* gaseous SbMe(OSiMe3), name: methyl(trimethylsiloxo)antimony: ωB97M-V//ωB97X-D3(BJ) (remark: not checked against measurements) adiabatic ionization energy 7.06 eV
* pristine Pd(111), surface Pd atom (bonded to H and 9 Pd; level with the adsorbate-free surface's top heavy atom; one of 3 alike) beside the adsorbed product of the step N2H4 → NHNH2* + H* (N2H4 dissociates at a bond to H), coverage 0.95 per nm²: r²SCAN+rVV10 (remark: the product may have lower forms) bond length Pd-H 1.80 Å, shortest bond length Pd-Pd 2.73 Å, longest bond length Pd-Pd 2.81 Å
* outward diffusion of O at the Si-terminated C49-TiSi2(021) surface, axes a < c < b, the most weakly bound atom of an adsorbed layer of 4.9 O atoms/nm² (4 per cell), with the others left on the surface, from its most stable site 2.37 to 4.73 Å deep to that up to 2.37 Å deep: r²SCAN+rVV10 + harmonic transition-state theory on rescaled rev-vdW-DF2 geometries and vibrations (remark: not checked against measurements; the real surface would probably be partly covered by its own adatoms) log10 of the rate constant in s⁻¹ (200 °C) 6.3, log10 of the rate constant in s⁻¹ (300 °C) 7.5, log10 of the rate constant in s⁻¹ (400 °C) 8.3
* the gas-phase ligand exchange Hf(N(CH3)2)4 + SiH(CH3)3 → HfH(N(CH3)2)3 + Si(CH3)3(N(CH3)2): ωB97X-D3(BJ) Hf-N distance (reacting bond in the first reactant) 2.05 Å, Hf-N Mayer bond order (reacting bond in the first reactant) 1.04, Hirshfeld charge on the Hf in the first reactant 0.70 e, Si-H distance (reacting bond in the second reactant) 1.49 Å, Si-H Mayer bond order (reacting bond in the second reactant) 0.94, Hirshfeld charge on the Si in the second reactant 0.36 e
* interstitial oxygen near the interfaces of SiO2 with the two polar faces of 4H-SiC (model 3), 4.6 Å into the 4H-SiC from interface 1, the Si face, (0001), of 4H-SiC against SiO2, bonded to 1 C + 1 Si at charge 0, bonded to 3 Si at charge -2: HSE06 (remark: one site in one model; this method missed its lab check) isotropic Si-29 hyperfine coupling of the atom with the most spin (charge state -1) -72.8 MHz
* amorphous In-Ga-Zn oxide (In:Ga:Zn = 1:3:6), O atom (neighbours Ga at 1.90 Å (which has 4 O), Zn at 1.99 Å (4 O), Zn at 2.07 Å (4 O), Zn at 2.10 Å (4 O); 2.2 Å from the defect) at an O vacancy (charge +2; the missing O was bonded to 2 Ga and 1 Zn; nearest metals Ga at 2.0 Å, Zn at 2.5 Å, Zn at 3.1 Å, Ga at 3.2 Å and Zn at 3.4 Å), 1 eV broadening, energy scale calibrated to ZnO's measured peak: LAK with a full core hole on r²SCAN geometries (remark: such values missed their lab check; a learned potential made the glass; includes a lasting rearrangement of the glass) onset of the O K-edge absorption (where the cross-section reaches 0.25 Mb) 532.09 eV, centroid of the O K-edge absorption (over 528 to 548 eV) 538.61 eV, peak energy of the O K-edge absorption (1st of 3 peaks) 533.6 eV, peak energy of the O K-edge absorption (2nd of 3 peaks) 535.3 eV, peak energy of the O K-edge absorption (3rd of 3 peaks) 545.6 eV
* the gas-phase insertion Pt(CH3)2(CO)2 + SiF2 → Pt(SiF2CH3)(CH3)(CO)2: ωB97X-D3(BJ) activation entropy at 298 K and 1 bar (from separated reactants, singlet path) -184.4 J/(mol K), zero-point contribution to the activation enthalpy (from separated reactants, singlet path) 5.6 kJ/mol
* NH3-assisted oxidation by H2O2 in water of the Ge-Si bond in a GeH(OH)2-SiH3 cluster representing SiGe, 3 further explicit waters, etchant at 1 mol/L, its parts already together, multistep oxidation: PBE0-D3(BJ)/SMD//B3LYP-D4 (remark: this method missed its lab check) Gibbs energy of the reactant complex relative to the separated reactants (25 °C) 15.0 kJ/mol, Gibbs energy of the first transition state relative to the separated reactants (Si-O forms and H transfer, 25 °C) 44.8 kJ/mol, Gibbs energy of the intermediate relative to the separated reactants (with the bond whole, 25 °C) 38.0 kJ/mol, Gibbs energy of the second transition state relative to the separated reactants (Ge-O forms, Ge-Si breaks, O-O breaks and 2 H transfers, 25 °C) 49.1 kJ/mol, Gibbs energy of the product complex relative to the separated reactants (25 °C) -421.9 kJ/mol
* F diffusion along the Σ3 (110) twist grain boundary in bcc Mo: PBEsol (remark: the same calculation in r2SCAN missed its lab check) energy of the substitutional F above the most stable state of F there 0.00 eV, energy of the interstitial F above the most stable state of F there 0.02 eV
* a-In–Ga–Zn–O with cation ratio In:Ga:Zn = 1:4:1, O atom (bonded to 2 Ga and 1 Zn at 1.87 to 2.00 Å), defect-free, quenched sample 4: r²SCAN with semicore states (remark: such values missed their lab check; a learned potential made the glass) quadrupole coupling C_Q of ¹⁷O 5.19 MHz
* hydroxylated monoclinic ZrO2(-111) surface (4.5 bridging OH/nm²), surface O atom (bonded to H, and to C of the adsorbate; 1.3 Å above the adsorbate-free surface's top heavy atom) beside reacted CF2 (split into CHFO (with OH from the slab, on Zr) and F (on Zr)), coverage 0.75 per nm²: r²SCAN ΔSCF on r²SCAN+rVV10 geometries (remark: its lab check passed, but had no case like this; other products may be lower) initial-state part of the O 1s shift (relative to the substrate's own line) 4.19 eV
* amorphous Ga-Zn-O with Ga:Zn = 1:5, Ga atom (bonded to 4 O; 3.99 Å from the defect) at an O vacancy holding one H (charge -1; as H on metal; the missing O was bonded to 1 Ga and 3 Zn; nearest metals Ga at 1.7 Å, Zn at 1.8 Å, Zn at 2.3 Å, Zn at 2.6 Å and Zn at 3.1 Å): r²SCAN (remark: not checked against measurements; a learned potential made the glass; it may ionize in a larger cell; metals trap two of the electrons, and in HSE06 such forms are almost never as stable as charge +1; without the cell's charged background, about 0.2 eV higher per unit of positive charge; with the core hole its sign may differ) initial-state Ga 1s binding-energy shift (relative to its element's mean in the defect-free film) 0.01 eV, initial-state Ga 1s binding-energy shift (relative to the same atom without the defect) 0.03 eV